B1 hafnium nitride by DFT (PBE) (remark: doubtful) -> nearest-neighbor distance averaged over all atoms 2.267 Å